r²SCAN ΔSCF on r²SCAN+rVV10 geometries gives an O atom (in a molecule with no bond to the surface; bonded to C; accepting 3 H bonds from O) of intact adsorbed hexafluoroacetylacetone (enol) on hydroxylated α-Al2O3(0001), with 15.3 bridging OH per nm² (coverage 0.73 per nm²) (remark: not checked against measurements; at best metastable, as a reacted form is lower) an initial-state part of the O 1s shift (relative to O bonded to C in gaseous Hhfac) of -0.20 eV.